Calculated properties

r2SCAN meta-GGA predicts that the tetragonal Ti2TaFe(110) surface (P4/mmm) (10.5 Å thin film) has a work function φ of 4.36 eV.
r2SCAN meta-GGA gives the tetragonal BaAu2(110) surface (I4_1/amd) (9.4 Å thin film) a work function φ of 2.67 eV.
DFT-LDA predicts that the tetragonal Mo3Cr4(110) surface (I4/mmm) (6.3 Å thin film) has a work function φ of 4.66 eV.
HISS predicts that the tetragonal Zr2TiSi2(100) surface (P4/mbm) (6.8 Å thin film) has a work function φ of 3.48 eV.
HISS predicts that the cubic RhZnSn(110) surface (F-43m) (8.6 Å thin film) has a work function φ of 4.46 eV.
HSE06 hybrid DFT gives the rhombohedral Ge4C(11-20) surface (R-3m) (5.6 Å thin film) a work function φ of 4.59 eV.
r2SCAN meta-GGA gives the tetragonal SrScPd2Al(100) surface (I-4m2) (6.4 Å thin film) a work function φ of 3.51 eV.
HSE06 hybrid DFT gives a slab model of the (111) surface of Y6Al2C (with a thickness of about 11 Å, orientation given in the ordered crystal's own axes) (remark: doubtful: this k-mesh is coarse for a metal) a work function φ of 3.56 eV.
BLYP predicts that the L21 NbCo2Ga(110) surface (8.3 Å thin film) has a work function φ of 3.77 eV.
r²SCAN+SOC gives the orthorhombic SnGe2(001) surface (Cmcm) (6.9 Å film with H-terminated surfaces) a work function φ of 4.12 eV.
r²SCAN+SOC predicts that the (100) surface plane of tetragonal zirconium monosulfide (ZrS) (P4/nmm) (16.1 Å thin film) has a work function φ of 3.29 eV.
r2SCAN meta-GGA gives the orthorhombic VW2GeSi5(100) surface (Fmm2) (9.0 Å thin film) a work function φ of 4.24 eV.
BEEF-vdW predicts that the hexagonal Cu3Sn(11-20) surface (P6_3/mmc) (13.7 Å thin film) has a work function φ of 4.62 eV.
r2SCAN meta-GGA predicts that the tetragonal Ta5Mo4(101) surface (I4/mmm) (12.1 Å thin film) has a work function φ of 3.81 eV.
MS0 gives the monoclinic Sr4Sn2Bi5(001) surface (P2/m) (9.9 Å thin film) a work function φ of 3.69 eV.
HSE06 hybrid DFT gives the (101) surface of Sc5Pd4Zn (P4/mmm) (9.6 Å film) a work function φ of 3.68 eV.
SCAN+rVV10 predicts that the trigonal CrWCN(11-20) surface (P3m1) (8.4 Å thin film) has a work function φ of 4.79 eV.
DFT (PBEsol) predicts that the orthorhombic Ti2Sn(001) surface (Cmcm) (11.1 Å thin film) has a work function φ of 4.24 eV.
DFT (PBEsol) predicts that the tetragonal TaPt(101) surface (P4/mmm) (18.4 Å thin film) has a work function φ of 4.94 eV.
r2SCAN meta-GGA predicts that the (101) surface of Zr5Ru4Ni (P4/mmm) (9.5 Å film) has a work function φ of 3.64 eV.
r2SCAN meta-GGA predicts that the tetragonal FeIr2Pt(100) surface (I-4m2) (5.7 Å thin film) has a work function φ of 5.23 eV.
HSE06 hybrid DFT predicts that the orthorhombic IrPdGe2(100) surface (Pmn2_1) (5.4 Å thin film) has a work function φ of 4.70 eV.
DFT (PBEsol) gives the monoclinic In3Se2S2(110) surface (C2/m) (3.7 Å thin film) a work function φ of 5.26 eV.
r2SCAN meta-GGA predicts that the tetragonal NiGe4(101) surface (P4/nbm) (7.6 Å thin film) has a work function φ of 4.51 eV.